DFT results

* calcite calcium carbonate (space group R-3c, rhombohedral): r²SCANh theoretical E_g^dir 7.01 eV